First-principles data

When Ti-substituted Pca2₁ ZrO<sub>2</sub>, 6.25% of cation sites (Zr<sub>30</sub>Ti<sub>2</sub>O<sub>64</sub> SQS supercell, one configuration, matched to the polar phase's (111) plane at -1% biaxial strain, own lowest-energy orientation) is calculated with r2SCAN+rVV10 (remark: not checked against measurements), the shortest pseudocubic lattice parameter is 5.019 Å, the intermediate pseudocubic lattice constant is 5.048 Å and the largest of the three pseudocubic cell lengths is 5.239 Å.
We ran RPBE on r2SCAN geometries on Rh substituting for Zr in amorphous ZrB<sub>2</sub> (mean across local environments, one per site) (remark: not checked against measurements; a learned potential made the glass; some hops differ from the host atom's; sites were chosen for an easy hop of the host's atom) and found that its E<sub>b</sub>(solute–V_Zr), neighbouring pair, positive for attraction is 0.12 eV and its excess activation energy of vacancy-mediated hopping over Zr's own (hop barrier difference less vacancy binding) is -0.22 eV.
We ran HSE06 on V_O defect in the interface region of a-Al<sub>2</sub>O<sub>3</sub> on a-InGaZn<sub>4</sub>O<sub>7</sub> (2.2 Å into the amorphous InGaZn4O7 from interface 1, total charge 0, reaction: the O vacancy + H2 → 2 H on its cations) (remark: one path at one site in one model; not checked against measurements) and found that its E<sub>FS</sub> − E(site⁰) − E(H<sub>2</sub>, gas) is -0.36 eV.
When germanium at the zirconium position in monoclinic zirconia (charge -1, spin 1/2, about C1 symmetry, nucleus: O with 3 Zr at 2.10 to 2.17 Å, 2.57 Å from the atom with the most spin) is calculated with HSE06 (remark: this charge is never the stable one), the ¹⁷O principal hyperfine coupling constant (smallest in magnitude) is -47.7 MHz, the ¹⁷O principal hyperfine coupling constant (middle by magnitude) is -47.9 MHz, the oxygen-17 hyperfine interaction tensor eigenvalue farthest from zero is -75.3 MHz and the core contribution to the ¹⁷O Fermi contact term is 6.90 MHz.
We ran HISS on near-interface Sn_Ga with added F in a-SiO<sub>2</sub>/a-InGaZnO<sub>4</sub> (model 2) (3.9 Å from interface 1 on the amorphous InGaZnO<sub>4</sub> side) (remark: one site in one model; not checked against measurements) and found that its E<sub>reaction</sub> (passivation, F<sub>2</sub> reservoir) at E<sub>F</sub> = E<sub>midgap</sub> of amorphous InGaZnO<sub>4</sub>, negative for exothermic is -1.24 eV and its reaction energy of passivation by HF with release of 1/2 H<sub>2</sub>, Fermi level at midgap of amorphous InGaZnO<sub>4</sub> (negative = exothermic) is 1.80 eV.
We ran rev-vdW-DF2 on CH<sub>3</sub>CCH/TiN(100) with mixed N/Ti termination and found that its shortest C-N distance (adsorbate C, surface N) is 1.44 Å, its shortest C-Ti distance (adsorbate C, surface Ti) is 2.18 Å, its largest C-H bond length inside the adsorbate is 1.12 Å and its longest C–C bond in the adsorbed species is 1.49 Å.
We ran HSE06 on an unsaturated bond on a Si atom bonded to three N atoms, close to the interface of Si<sub>3</sub>N<sub>4</sub> on the polar faces of GaN (1.0 Å into the amorphous Si3N4 from interface 2, the N face, (000-1), of GaN against Si3N4, total charge 0, reaction: Si• + H2O → Si-OH + H) (remark: one path at one site in one model; the released atom ends up bonded, not free; not checked against measurements) and found that its relative energy of the initial state (zero: separated neutral dangling bond and H<sub>2</sub>O gas molecule) is 0.71 eV and its transition-state energy, E<sub>TS</sub>, with the bare neutral dangling bond and H<sub>2</sub>O in the gas phase as the energy zero is 1.02 eV.
When the reaction Al(CH3CH(CH2)CH3)* + H* → Al* + CH3CH(CH3)CH3* on Al-terminated Al3Ta(110) is calculated with rev-vdW-DF2 (remark: this method missed its lab check; a lower minimum lies just before the saddle), the activation barrier from reactants adsorbed at infinite separation is 1.28 eV.
When the surface dissociation step AlHI* + * → AlH* + I* on Al/Sc-terminated Al<sub>3</sub>Sc(111) is calculated with RPBE//rev-vdW-DF2 (remark: this method puts whole depositions too far uphill), the surface reaction energy ΔE, each adsorbate in its own cell is 0.03 eV.
When a freestanding (10-10)-oriented film of wurtzite ZnO (P63mc, 6 cation layers thick) (2 by 1 cell, each surface having taken up 1 H<sub>2</sub>O for every 34 Å²) is calculated with one-shot HSE06 on r2SCAN+rVV10 orbitals and geometries (remark: not checked against measurements; sensitive to the arrangement of H; the k-mesh can miss a band edge), the χ (bulk CBM, two-surface average) is 4.38 eV.
When the reaction Ru(EtCp)* → Ru(cyclo[C(CHCH3)CHCHCHCH])* + H* on Ru/Si-terminated CsCl-type RuSi(110) is calculated with RPBE//rev-vdW-DF2 (remark: this method puts whole depositions too far uphill), the surface reaction energy ΔE, each adsorbate in its own cell is 0.88 eV.
When tetragonal (P42/nmc) ZrO2 with Ba on 6.25% of the cation sites and compensating vacancies on 3.12% of the O sites (clamped to the polar phase's (111) plane at 0% biaxial strain, in its own lowest orientation, one quasi-random Zr30Ba2O62 cell) is calculated with r²SCAN (remark: the same calculation in r2SCAN+rVV10 missed its lab check; the tetragonal cell is distorted, and is tetragonal only on average), the orientationally averaged static dielectric constant, clamped cell is 41.7, the static permittivity normal to the film at fixed strain, with its fourfold axis at about 55° to the film's normal is 30.7, the smallest principal component of the clamped static dielectric tensor is 26.3, the intermediate principal value of the clamped static dielectric tensor is 33.8 and the ε<sub>max</sub>^S (static, largest principal value) is 65.1.
We ran RPBE on rescaled r2SCAN geometries (VASP) on Sb substituting for Au at the (111) coherent twin boundary in gold (Au) (space group Fm-3m) (bulk site taken as the zero of energy) (remark: not checked against measurements) and found that its E<sub>site</sub> at d = 0.0 Å from the fault center (hexagonal layer) is -0.043 eV and its E<sub>seg</sub> (cubic stacking, 2.4 Å from the fault midplane) is -0.032 eV.
We ran ωB97X-D3(BJ) on gaseous MnOCl2⁺ (quintet, rearranged, cation of: dichlorooxomanganese) and found that its lowest integrated spin density on a single Cl atom (Hirshfeld partitioning) is -0.04 and its maximum Hirshfeld spin population ρ<sub>s</sub>(Cl) is 0.13.
We ran r2SCAN+rVV10//rev-vdW-DF2 on CH<sub>3</sub>C(O)CHCCH adsorbed on the Mo (321) facet (remark: the same calculation in rev-vdW-DF2 missed its lab check) and found that its formation energy taking CH<sub>4</sub>(g), H<sub>2</sub>O(g) and H<sub>2</sub>(g) as reference states is 2.91 eV.
We ran r2SCAN+rVV10 on a neutral N atom on Si's site in 4H-SiC(0001):H surface (0.98 nm² supercell) (remark: the dopant has lost some of that site's bonds; charges from the smooth valence density) and found that its Bader charge of the N atom (in the fifth atomic layer) is -0.71 e.
When the etch step SOCl2(g) → Cl (on 3 Mo) + SOCl (near the surface, with no covalent bond to it) (SOCl2 breaking its S-Cl bond) on monolayer MoS2, with one top S in 16 missing (1.40 nm² surface cell) is calculated with transition-state theory on HSE06-D3(BJ)//r2SCAN+rVV10 (remark: not checked against measurements; the path was followed in a higher electronic state), the base-10 logarithm of the reaction rate in s⁻¹ per unoccupied site, starting from the gaseous reactant at 1 Torr and 25 °C is 4.5, the base-10 logarithm of the reaction rate in s⁻¹ per unoccupied site, starting from the gaseous reactant at 1 Torr and 250 °C is 3.0, the base-10 logarithm of the reaction rate in s⁻¹ per unoccupied site, starting from the gaseous reactant at 1 Torr and 600 °C is 2.5, the log10 of the rate constant in s⁻¹ for passage from the adsorbed state through the TS at 25 °C is 7.2, the log10 of the rate constant in s⁻¹ for passage from the adsorbed state through the TS at 250 °C is 9.3 and the log10 of the rate constant in s⁻¹ for passage from the adsorbed state through the TS at 600 °C is 10.5.
We ran HSE06 on r2SCAN geometries on an In atom (bonded to 5 O at 2.05 to 2.26 Å) in underdense amorphous InGaZnO<sub>4</sub> of density 4.75 g/cm³ (defect-free, melt-quenched sample 1) (remark: such values missed their lab check, which had only other elements; a learned potential made the glass) and found that its C_Q(¹¹⁵In) is 410 MHz.
We ran transition-state theory on rev-vdW-DF2//r2SCAN+rVV10 on the reaction N-H* + RuCpEt(CO)2 → N-Ru(C5H5)(CO)2* + C2H6 (RuCpEt(CO)2 = dicarbonyl(cyclopentadienyl)(ethyl)ruthenium) on AlN(0001) slab in which three of every four top aluminum atoms carry NH<sub>2</sub> and the fourth carries NH<sub>3</sub> (1.00 nm² slab cell, gas phase at 10 Pa) (remark: this method missed its lab check on sticking probabilities; a lower path may exist; the polar slab has an unscreened field; with estimated vibrations) and found that its log10 of the site-normalized net reaction rate in s⁻¹ at 150 °C, with competing channels neglected is -26.8, its log10 of the site-normalized net reaction rate in s⁻¹ at 250 °C, with competing channels neglected is -21.7, its log10 of the site-normalized net reaction rate in s⁻¹ at 350 °C, with competing channels neglected is -18.2 and its log10 of the site-normalized net reaction rate in s⁻¹ at 450 °C, with competing channels neglected is -15.6.
We ran r2SCAN+rVV10 on a C atom (bonded to 2 H, N and C; one of 2 alike) of gaseous trimethyl(pyrrolidino)silane (SiMe3(NC4H8)) (isolated molecule) and found that its distance from C to its nearest bonded H neighbour is 1.09 Å, its longest C-H bond distance is 1.10 Å, its interatomic distance between bonded C and N atoms is 1.46 Å and its d_C-C is 1.53 Å.
When gaseous RhBr⁻ (doublet, anion of: rhodium monobromide) is calculated with ωB97M-V//ωB97X-D3(BJ), the ΔE<sub>elec</sub> (quartet − doublet) is 0.25 eV.
When gaseous RuI⁺ (quintet, cation of: ruthenium monoiodide) is calculated with ωB97X-D3(BJ), the Ru partial atomic charge (Hirshfeld) is 0.81 e, the I partial atomic charge (Hirshfeld) is 0.19 e, the net Hirshfeld spin population at the Ru site is 3.35 and the net Hirshfeld spin population at the I site is 0.65.
When a freestanding 0.62 nm thick membrane with (111) surface orientation, made of nickel disilicide (NiSi<sub>2</sub>) (space group Fm-3m) (conduction along [1-21] at 300 K, slab of 6 atomic layers cleaved to leave Si 0.78 Å above the underlying Ni plane on each face, ordered array of 8 Cl adatoms per nm² on the upper face) is calculated with PBEsol on rescaled r2SCAN geometries (remark: not checked against measurements), the conductance per unit width in the ballistic limit (Fermi energy shifted by -0.2 eV) is 7.02 G₀/nm, the conductance per unit width in the ballistic limit (Fermi energy shifted by -0.1 eV) is 7.06 G₀/nm, the conductance per unit width in the ballistic limit (Fermi energy shifted by +0.1 eV) is 3.81 G₀/nm and the conductance per unit width in the ballistic limit (Fermi energy shifted by +0.2 eV) is 3.47 G₀/nm.
We ran r2SCAN+rVV10 on the ligand transfer F* + Al(CH3)3 → CH3* + AlF(CH3)2, which hands CH3 to a top Mg atom (originally bonded to 5 F) on MgF<sub>2</sub> (110) surface (1.58 nm² surface cell) and found that its ZPE contribution to the adsorption energy of the unreacted adsorbed state is 0.02 eV and its zero-point contribution to the reaction energy with reactants and products both at infinite separation is 0.01 eV.
When the CoSi<sub>2</sub>(111) slab with one Ru atom substituted at the Co site 0.7 Å below its Si-terminated surface is calculated with rev-vdW-DF2 (remark: this method missed its lab check on pure metals; the thin clean slab is slightly more stable with its upper planes slid; reference state: a whole plane shifted sideways, so it may depend on the slab's size), the E<sub>segr</sub> from a like site at 3.8 Å depth to this site (negative if exothermic) is -0.37 eV.
We ran ωB97M-V/SMD//B3LYP-D4 on the aqueous cleavage of the Si-N bond of Si(OH)3-NHSiH3 (a cluster model of silicon nitride) by acetic acid (3 further explicit waters, etchant at 1 mol/L, associative path) (remark: this method missed its lab check; ωB97M-V's Si-N barriers are far below those from measured etch rates) and found that its effective activation Gibbs energy at 25 °C (maximum rise above the lowest preceding minimum, reactants included) is 52.6 kJ mol⁻¹, its lg(k/s⁻¹) per bond from Eyring theory at 25 °C and c(etchant) = 1 mol/L is 3.6 and its common logarithm of the per-bond second-order rate constant k<sub>2</sub> in L mol⁻¹ s⁻¹ (Eyring theory, 25 °C, infinite dilution) is 3.6.
When the loss of one Cl atom from adsorbed RuCl2(CO)2 to the Ru(0001) surface, leaving RuCl(CO)2* and Cl* is calculated with optB88-vdW//rev-vdW-DF2 (remark: the same calculation in rev-vdW-DF2 missed its lab check), the activation energy from the adsorbed reactant is 0.12 eV.
When an individual Ru atom on the (100) surface of Ag is calculated with RPBE (remark: the same calculation in r2SCAN+rVV10 missed its lab check on barriers), the adatom migration barrier for hopping in the most favorable direction is 0.751 eV and the surface exchange barrier is 0.330 eV.
We ran B3LYP-D4/C-PCM on the first intermediate in the aqueous cleavage of the Si-Ge bond of SiH(GeH3)2-GeH3 (a cluster model of SiGe) by F⁻ (3 further explicit waters, etchant at 1 mol/L, associative path; at this point: adduct) and found that its interatomic distance r(Si-Ge) for the bond to the departing group is 2.394 Å, its new Si–F bond length is 1.931 Å and its ∠(new ligand–central atom–leaving group) is 90 deg.
When an O atom (bonded to 2 Ga and 1 Zn; 3.56 Å from the defect) at an O vacancy holding one H (charge +1; as H on metal; the missing O was bonded to 1 In, 1 Ga and 2 Zn; nearest metals Ga at 1.8 Å, Zn at 1.9 Å, In at 2.4 Å, Zn at 2.6 Å and Ga at 3.6 Å) in a-InGaZnO (In:Ga:Zn = 1:3:2) is calculated with LAK on r2SCAN geometries (remark: such values missed their lab check; a learned potential made the glass), the ¹⁷O quadrupolar coupling constant C_Q is 5.38 MHz.
We ran r²SCAN on one H sitting in an O vacancy of amorphous In-Ga oxide having In:Ga = 1:2 (q = -1, H–Ga = 1.79 Å, H–In = 1.79 Å, nearest O at 2.50 Å from H) (remark: a learned potential made the glass; this method's wavenumbers just missed their lab check) and found that its maximum harmonic vibrational wavenumber of H is 1738 cm-1 and its Bader charge of H is -0.45 e.
We ran HSE06 on r2SCAN geometries on an Mo atom inserted into amorphous Zr<sub>2</sub>Al<sub>2</sub>O<sub>7</sub> (q = +3 e, Fermi level in mid-gap, arithmetic mean over the global-minimum sites of the cells) (remark: not checked against measurements; a learned potential made the glass) and found that its E<sub>sol</sub> (ref. free Mo atom) is -5.31 eV.